First-principles data

Calculations on Mg3AgGa2 (P4/mmm) with r²SCAN yield a lightness in the CIE L*a*b* color space of 90, a redness (a*) of 6, a b* of 4 and a chroma (C*_ab) of 7.